Calculated properties

## NbTi₅C₄(11-2) (space group No. 12)
r2SCAN results
surface energy: 1.88 J/m2

## CaSnBr4 (space group C2/m), (100) surface
DD-RSH-CAM, as a correction to r2SCAN+rVV10 results
E_vac − E_CBM (DD-RSH-CAM): 3.15 eV
DD-RSH-CAM ionization potential of the most stable surface: 7.33 eV